- rhombohedral Ga7AlAs7Sb (R3m, #160), Sb_Ga⁰ center (site 3 of 7), 48-atom supercell: DFT-HSE06 calculated gap between the highest occupied and lowest unoccupied levels 0.000 eV, total spin moment per cell 0.000 μB, maximum local spin moment 0.000 μB
- orthorhombic ZnSO4 (Pnma, #62), As_O center (site 2 of 3), 3.12% As substitution: SCAN0 calculated gap between the highest occupied and lowest unoccupied levels 3.453 eV, total spin moment per cell 1 μB, maximum local spin moment 0.439 μB
- monoclinic In2AlAs3 (Cm, #8): DFT (LDA) calculated gap between the highest occupied and lowest unoccupied levels 0.155 eV
- GaAl2BAs4 (R3m), neutral As-on-Al antisite (site 2 of 2), 32-atom cell: DFT (LDA) calculated gap between the highest occupied and lowest unoccupied levels 0.000 eV
- tetragonal zircon BiVO4 (I4_1/amd, #141), Er_Bi center, substituted fraction x = 1/6: DD-RSH-CAM calculated gap between the highest occupied and lowest unoccupied levels 4.519 eV, total spin moment per cell 3 μB, maximum local spin moment 3.005 μB
- hexagonal ZrPdAs (P6_3/mmc, #194), Ag_Pd center, substituted fraction x = 1/12: DFT-r2SCAN calculated gap between the highest occupied and lowest unoccupied levels 0.000 eV
- monoclinic PbSnSeTe (P2/m, #10), Te_Sn⁰ center, 32-atom supercell: DFT-PBEsol calculated gap between the highest occupied and lowest unoccupied levels 0.000 eV
- monoclinic In6GaP5As2 (Cm, #8), Sb_As center (site 1 of 2), substituted fraction x = 1/6: r2SCAN+rVV10 calculated gap between the highest occupied and lowest unoccupied levels 0.136 eV
- triclinic In5AlPSb5 (P1, #1), P_Sb⁰ center (site 2 of 5), 36-atom supercell: r2SCAN+D3(BJ) calculated gap between the highest occupied and lowest unoccupied levels 0.098 eV
- ilmenite-type LiNbO3 (R-3, #148), Zn_Nb center, 25% Zn substitution: DFT-HSE06 calculated gap between the highest occupied and lowest unoccupied levels 1.874 eV, total spin moment per cell 3 μB, maximum local spin moment 0.898 μB
- BaAg2SiSTe3 (P1), Bi substituting for Te (site 3 of 3), 8.33% Bi: DFT-HSE06 calculated gap between the highest occupied and lowest unoccupied levels 0.497 eV, total spin moment per cell 1 μB, maximum local spin moment 0.288 μB
- trigonal W2SSeTe2 (P3m1, #156), V_Se⁰ center, 24-atom supercell: DFT-r2SCAN calculated gap between the highest occupied and lowest unoccupied levels 0.000 eV
- ZnInNO (Pmc21), Cd substituting for In, 1 in 8: BEEF-vdW (remark: doubtful: the moment doesn't fit the electron count, so bands are partly filled on this k-mesh) calculated gap between the highest occupied and lowest unoccupied levels 0.000 eV
- monoclinic Mo4Se3Te5 (Pm, #6), Al_Mo center (site 4 of 4), 12.5% Al substitution: r2SCAN+rVV10 calculated gap between the highest occupied and lowest unoccupied levels 0.021 eV
- In7NP6 (Imm2), neutral In vacancy (site 4 of 4), 28-atom cell: HSE12 (remark: doubtful: the moment doesn't fit the electron count, so bands are partly filled on this k-mesh) calculated gap between the highest occupied and lowest unoccupied levels 0.000 eV, total spin moment per cell 1.25 μB, maximum local spin moment 0.618 μB
- cubic LiTaCoAl (F-43m, #216), V_Ta⁰ center, 32-atom supercell: DD-RSH-CAM (remark: doubtful: the moment doesn't fit the electron count, so bands are partly filled on this k-mesh) calculated gap between the highest occupied and lowest unoccupied levels 0.000 eV, total spin moment per cell 10.25 μB, maximum local spin moment 2.038 μB
- LiFeSiO4 (Pc), neutral O vacancy (site 2 of 4), 28-atom cell: DFT-HSE06 calculated gap between the highest occupied and lowest unoccupied levels 2.015 eV, total spin moment per cell 20 μB, maximum local spin moment 4.011 μB
- cubic CaSiO3 perovskite (Pm-3m), Y substituting for Ca, 7.14% Y: DFT-r2SCAN calculated gap between the highest occupied and lowest unoccupied levels 0.000 eV
- monoclinic SrCaU2O8 (P2/m, #10), N_O center (site 2 of 4), substituted fraction x = 1/16: DD-r2SCANH calculated gap between the highest occupied and lowest unoccupied levels 2.268 eV, total spin moment per cell 1 μB, maximum local spin moment 0.740 μB
- tetragonal MgC2 (P4_2/mnm, #136), Ru_Mg center, 25% Ru substitution: r2SCAN+SOC (remark: doubtful: the moment doesn't fit the electron count, so bands are partly filled on this k-mesh) calculated gap between the highest occupied and lowest unoccupied levels 0.000 eV
- monoclinic In7P2Sb5 (Cm, #8), Pb_In center (site 4 of 7), substituted fraction x = 1/21: OFR2 calculated gap between the highest occupied and lowest unoccupied levels 0.000 eV
- monoclinic FeC6N6H8O2 (C2/m, #12): DFT-HSE06 calculated gap between the highest occupied and lowest unoccupied levels 3.226 eV, maximum local spin moment 3.619 μB
- M-YTaO4 (C2/c, #15), Pd_Y center, substituted fraction x = 1/4: DFT (LDA) calculated gap between the highest occupied and lowest unoccupied levels 0.432 eV
- triclinic SnSi6C (P1, #1), Si_C⁰ center, 32-atom supercell: DFT-HSE06 calculated gap between the highest occupied and lowest unoccupied levels 0.000 eV